formula & system & theory & remark & infrared intensity per cell for polarization perpendicular to the surface [km/mol] \\
\hline
adsorbate-free Ru(0001) & band of the bend of OH bonded to three Ru (2 modes per cell) at the reacting site after the step H2O → OH* + H* (H2O dissociates at a bond to H), 1.0 nm² cell & PBEsol & not checked against measurements; the product may have lower forms & 0.0 \\